DFT results

With scalar-relativistic r2SCAN, we obtain for an isolated pair of neutral O and Kr atoms (lowest electronic state found, positive if the Kr end is positive) a dipole at 0.15 Å internuclear separation of 0.11 D, a dipole at 0.2 Å internuclear separation of -0.10 D, a dipole at 0.25 Å internuclear separation of -0.58 D, a dipole at 0.3 Å internuclear separation of -2.47 D, a dipole at 0.35 Å internuclear separation of -1.39 D and a dipole at 0.4 Å internuclear separation of -0.33 D. Calculations on gaseous TiI2 with PBE0-D3(BJ) yield a dipole moment of the molecule, μ of 0.00 D, an E_HOMO of -6.70 eV, a calculated energy difference between the LUMO and the HOMO of 3.77 eV, a ZPE of 3.2 kJ/mol, a S⦵(298 K) of 331 J/(mol K) and a calculated harmonic wavenumber of the strongest IR absorption band of 340 cm^-1. Calculations on gaseous Hf(OSiH3)CpCl2 with ωB97X-D3(BJ) yield an electric dipole magnitude of 3.93 D. Calculations on gaseous [InH2(vinyl)]2 with PBE0-D3(BJ) yield a dipole moment of the molecule, μ of 1.03 D, an E_HOMO of -7.63 eV, a calculated energy difference between the LUMO and the HOMO of 6.27 eV, a ZPE of 286.7 kJ/mol, a S⦵(298 K) of 442 J/(mol K) and a calculated harmonic wavenumber of the strongest IR absorption band of 1201 cm^-1. Calculations on an isolated neutral Fe–Ag atom pair (lowest-lying state found, taken as positive with the positive pole at Ag) with scalar-relativistic r2SCAN yield a dipole at 0.7 Å internuclear separation of 0.38 D, a dipole at 0.8 Å internuclear separation of 0.56 D, a dipole at 0.9 Å internuclear separation of 0.77 D, a dipole at 1 Å internuclear separation of 1.12 D, a dipole at 1.1 Å internuclear separation of 1.56 D and a dipole at 1.2 Å internuclear separation of 0.48 D. Calculations on gaseous RuH2(CO)4 with ωB97X-D3(BJ) yield an electric dipole magnitude of 1.04 D. Calculations on gaseous SiHI2OCHO with ωB97X-D3(BJ) yield an electric dipole magnitude of 1.81 D. With PBE0-D3(BJ), we obtain for gaseous GaF3(NHMe2) a dipole moment of the molecule, μ of 6.76 D, an E_HOMO of -9.66 eV, a calculated energy difference between the LUMO and the HOMO of 8.82 eV, a ZPE of 269.7 kJ/mol, a S⦵(298 K) of 408 J/(mol K) and a calculated harmonic wavenumber of the strongest IR absorption band of 686 cm^-1.